near-interfacial O_i defect in an a-Al2O3/a-InGaZnO4 stack (1.5 Å into the amorphous InGaZnO4 from interface 2, bonded to 1 In + 2 O at charge +2, bonded to 1 Al + 1 Ga + 1 In + 1 Zn at charge -2) was studied in DFT-HSE06 (remark: one site in one model; a metastable level; the glass itself may hold the carrier; its depth differs with its charge; this method missed its lab check), where its 0/-1 trap level above the valence band edge of amorphous InGaZnO4 equals 2.00 eV, its E_CBM(a-InGaZnO4) − ε(0/-1) equals 0.63 eV, its 0/-1 trap level above the valence band edge of amorphous Al2O3 equals 1.88 eV and its E_CBM(a-Al2O3) − ε(0/-1) equals 3.56 eV. Within DFT-r2SCAN, C-for-O substitution with extra H near the interface of a-SiO2 capping a-InGaZnO4 (model 2) (1.9 Å into the amorphous InGaZnO4 from interface 1) (remark: one site in one model; one charge is only metastable; the glass itself may hold the carrier; its depth differs with its charge; the same calculation in HSE06 missed its lab check) is found to have a +1/0 trap level above the valence band edge of amorphous InGaZnO4 of 1.87 eV.